Computed values

formula	symmetry	case	experiment	functional	remark	result
AlZr3	Pm-3m, no. 221	-	-	r²SCAN	doubtful	average Fermi velocity 3.250 10⁵ m/s
L11 CuNi	-	-2.4% uniaxial strain along [1-100]	-	GGA-PBEsol	-	average Fermi velocity 3.552 10⁵ m/s; strain energy per atom 4.704 meV/atom; uniaxial normal stress (compression negative) -5.502 GPa
InAg	R-3m, no. 166	+2% biaxial strain in the (0001) plane	-	r2SCAN+rVV10	doubtful	average Fermi velocity 12.35 10⁵ m/s
NiFe	R-3m, no. 166	-	Fe0.5Ni0.5 (alloy, Fm-3m): ordered moment 2.54 μB (single crystal, for Fe, 300 K, disordered, neutron scattering)	GGA-PBEsol	-	average Fermi velocity 3.608 10⁵ m/s; spin polarization near the Fermi level -51.13 %; largest local spin magnetic moment μ_spin 2.460 μB
VHfCSi	R3m, no. 160	at 20 GPa	-	GGA-PBEsol	-	average Fermi velocity 2.931 10⁵ m/s; spin polarization near the Fermi level 1.37 %; largest local spin magnetic moment μ_spin 0.239 μB
L1₀-ordered AgAu	-	-	-	GGA-PBE	doubtful	average Fermi velocity 11.77 10⁵ m/s
MoCo	Pm-3m, no. 221	-	-	GGA-PBEsol	doubtful	average Fermi velocity 3.051 10⁵ m/s
CdSe	Fm-3m	-	CdSe (P63mc): shear modulus 15.3 GPa, Young's modulus 50 GPa	DFT-LDA	-	average Fermi velocity 4.628 10⁵ m/s; VRH shear modulus G 32.53 GPa; Hill-averaged Young's modulus 85.79 GPa; C11 137.6 GPa; C12 49.45 GPa; C44 26.50 GPa